First-principles data

We ran DFT-PBEsol on SnGeSiO6 in P312 and found that its c33 is 338.4 GPa, its c44 is 135.6 GPa, its Poisson's ratio (Voigt–Reuss–Hill average) is 0.259, its isotropic aggregate VP is 8.195 km s⁻¹, its aggregate shear-wave velocity VS is 4.675 km s⁻¹ and its Debye characteristic temperature from elastic data is 726.0 K.
We ran DFT-HSE06 on Zr6NiIn2 in P-62m and found that its c33 is 187.4 GPa, its c44 is 66.29 GPa, its Poisson's ratio (Voigt–Reuss–Hill average) is 0.267, its isotropic aggregate VP is 5.183 km s⁻¹, its aggregate shear-wave velocity VS is 2.924 km s⁻¹ and its Debye characteristic temperature from elastic data is 347.9 K.
When AgIn₄AlSe₈ in P4̄2m, No. 111 is calculated with DFT-PBEsol, the c33 is 36.90 GPa, the c44 is 18.37 GPa, the Poisson's ratio (Voigt–Reuss–Hill average) is 0.282, the isotropic aggregate VP is 3.064 km s⁻¹, the aggregate shear-wave velocity VS is 1.687 km s⁻¹ and the Debye characteristic temperature from elastic data is 185.9 K.
When ordered Hf₀.₅Zr₁.₅Pt in P4mm, No. 99 is calculated with DFT-PBEsol, the c33 is 179.0 GPa, the c44 is 78.46 GPa, the Poisson's ratio (Voigt–Reuss–Hill average) is 0.323, the isotropic aggregate VP is 4.413 km s⁻¹, the aggregate shear-wave velocity VS is 2.256 km s⁻¹ and the Debye characteristic temperature from elastic data is 280.8 K.